{"compound": "Ba₅Ga₂Sb", "space_group": "No. 69", "system": "neutral gallium vacancy (site 2 of 2), 32-atom cell, chemical potentials of the pure elements", "method": "DFT-HSE06", "remark": "doubtful: it includes the strain energy of another functional's geometry", "defect formation energy [eV]": 1.22}
{"compound": "CuIn4MnSe8", "space_group": "R3m", "system": "neutral In vacancy (4-fold site), 28-atom cell, from the pure elements", "method": "DFT (LDA)", "remark": "doubtful: it includes the strain energy of another functional's geometry", "defect formation energy [eV]": 2.03}
{"compound": "Y6Sb2As3Te", "space_group": "P-1", "system": "neutral Te interstitial, 36-atom cell, from the pure elements", "method": "DFT-PBEsol", "defect formation energy [eV]": 3.17}
{"compound": "YSc₂RhAl₃Si₂", "space_group": "No. 38", "system": "neutral silicon vacancy, 36-atom cell, chemical potentials of the pure elements", "method": "DFT-HSE06", "remark": "doubtful: it includes the strain energy of another functional's geometry", "defect formation energy [eV]": 2.69}
{"compound": "Ni3Au3InSn5", "space_group": "P3m1", "system": "neutral Au-on-Ni antisite (site 2 of 3), 36-atom cell, from the pure elements", "method": "DFT-HSE06", "remark": "doubtful: it includes the strain energy of another functional's geometry", "defect formation energy [eV]": 0.59}
{"compound": "Cd₅STe₄", "space_group": "No. 8", "system": "neutral tellurium vacancy (site 4 of 4), 30-atom cell, chemical potentials of the pure elements", "method": "DFT (LDA)", "remark": "doubtful: it includes the strain energy of another functional's geometry", "defect formation energy [eV]": 3.23}
{"compound": "Ba₆PN₂", "space_group": "No. 2", "system": "neutral oxygen interstitial, 36-atom cell, chemical potentials of the pure elements", "method": "DFT-HSE06", "remark": "doubtful: it includes the strain energy of another functional's geometry", "defect formation energy [eV]": -4.45}
{"compound": "PtPdSi2", "space_group": "P21/m", "system": "neutral Pd vacancy, 32-atom cell, from the pure elements", "method": "DFT-r2SCAN", "defect formation energy [eV]": 1.73}
{"compound": "VMoPt₁₄", "space_group": "No. 123", "system": "neutral platinum vacancy (site 4 of 5), 32-atom cell, chemical potentials of the pure elements", "method": "DFT-PBEsol", "defect formation energy [eV]": 1.47}
{"compound": "ScZr₆N₈", "space_group": "No. 225", "system": "neutral nitrogen vacancy (5-fold site), 30-atom cell, chemical potentials of the pure elements", "method": "DFT-HSE06", "remark": "doubtful: it includes the strain energy of another functional's geometry", "defect formation energy [eV]": 3.32}
{"compound": "InBi₄Se₇", "space_group": "No. 164", "system": "neutral bismuth vacancy (site 1 of 2), 36-atom cell, chemical potentials of the pure elements", "method": "r2SCAN+D3(BJ)", "defect formation energy [eV]": 0.06}
{"compound": "Ni₆In₂BiSb", "space_group": "No. 187", "system": "neutral antimony antisite on the indium site, 30-atom cell, chemical potentials of the pure elements", "method": "DFT-r2SCAN", "defect formation energy [eV]": -0.24}
{"compound": "Ba₄Ag₂Ga", "space_group": "No. 166", "system": "neutral silver vacancy, 28-atom cell, chemical potentials of the pure elements", "method": "DFT-PBEsol", "defect formation energy [eV]": 0.64}
{"compound": "Sr₃Pt₇Zn₂", "space_group": "No. 12", "system": "neutral zinc self-interstitial, 48-atom cell, chemical potentials of the pure elements", "method": "DFT-HSE06", "remark": "doubtful: it includes the strain energy of another functional's geometry", "defect formation energy [eV]": 2.51}
{"compound": "Ir₇Al", "space_group": "No. 225", "system": "neutral aluminum vacancy, 32-atom cell, Al-rich growth conditions", "method": "optPBE-vdW", "remark": "doubtful", "defect formation energy [eV]": 3.09}
{"compound": "HfNbCSn", "space_group": "P-3m1", "system": "neutral C vacancy (next to 6 Hf), 32-atom cell, from the pure elements", "method": "optB88-vdW", "remark": "doubtful: it includes the strain energy of another functional's geometry", "defect formation energy [eV]": 3.60}
{"compound": "lanthanum aluminum germanide", "space_group": "No. 187", "system": "neutral carbon interstitial, 24-atom cell, chemical potentials of the pure elements", "method": "MACE-MPA-0 (machine-learned potential)", "defect formation energy [eV]": 0.54}
{"compound": "MnRh₂TeO₈", "space_group": "No. 10", "system": "neutral oxygen vacancy (next to 2 Rh and 1 Te), 24-atom cell, chemical potentials of the pure elements", "method": "DFT-PBEsol", "remark": "doubtful", "defect formation energy [eV]": 2.56}
{"compound": "Hf₃ZrNb₂N₆", "space_group": "No. 187", "system": "neutral hafnium antisite on the zirconium site, 48-atom cell, chemical potentials of the pure elements", "method": "DFT-HSE06", "remark": "doubtful: it includes the strain energy of another functional's geometry", "defect formation energy [eV]": 0.21}
{"compound": "SrZn₄Si₃", "space_group": "No. 123", "system": "neutral zinc self-interstitial, 32-atom cell, chemical potentials of the pure elements", "method": "DFT-PBEsol", "defect formation energy [eV]": 1.34}
{"compound": "Fe₆ZnInN₂", "space_group": "No. 225", "system": "neutral iron antisite on the indium site, 40-atom cell, chemical potentials of the pure elements", "method": "DFT-HSE06", "remark": "doubtful: it includes the strain energy of another functional's geometry", "defect formation energy [eV]": -1.33}
{"compound": "Zr2PdSi2", "space_group": "Immm", "system": "neutral Pd-on-Si antisite, 35-atom cell, from the pure elements", "method": "DFT-PBEsol", "defect formation energy [eV]": 1.35}
{"compound": "perovskite potassium trifluoronickelate", "space_group": "No. 221", "system": "neutral potassium vacancy, 40-atom cell, chemical potentials of the pure elements", "method": "DFT-r2SCAN", "remark": "doubtful: two programs disagree under PBEsol", "defect formation energy [eV]": 5.46}
{"compound": "LaCuO₃", "space_group": "No. 14", "system": "neutral copper vacancy, 40-atom cell, chemical potentials of the pure elements", "method": "DFT-r2SCAN", "defect formation energy [eV]": 4.82}